{"compound": "tetragonal CsRbCl2F2", "space_group": "I4mm", "method": "r2SCAN + spin-orbit coupling", "r2SCAN band gap with spin-orbit coupling [eV]": 3.40}
{"compound": "monoclinic Mg(IO3)2·4H2O", "space_group": "P2_1/c", "method": "r2SCAN + spin-orbit coupling", "r2SCAN band gap with spin-orbit coupling [eV]": 4.60}
{"compound": "orthorhombic Rb2KF3", "space_group": "Immm", "method": "r2SCAN + spin-orbit coupling", "r2SCAN band gap with spin-orbit coupling [eV]": 6.49}
{"compound": "C10H17N7O2", "space_group": "P-1", "method": "r2SCAN + spin-orbit coupling", "r2SCAN band gap with spin-orbit coupling [eV]": 2.10}